Cs2PdH2 (I4/mmm) by PBEsol (remark: without LO-TO splitting) → highest zone-center phonon frequency 1697 cm-1
H1 Rb1 Sn1 (P2_1/m, monoclinic) by PBEsol+SOC (remark: without LO-TO splitting) → highest zone-center phonon frequency 1485 cm-1